{"formula": "monoclinic VLaO4", "xc": "HSE06+D3", "remark": "the highest polar mode's", "transverse optical phonon frequency at the Γ point [cm⁻¹]": 921}
{"formula": "zinc-blende AlAs", "sg": "F-43m", "xc": "HSE06+D3", "transverse optical phonon frequency at the Γ point [cm⁻¹]": 376, "observed": "zone-centre TO phonon = 363 cm⁻¹"}